compound; symmetry; theory; remark; magnetic moment [μB/atom]
CdCoNiIn; F-43m; WC; not the ground state; 0.17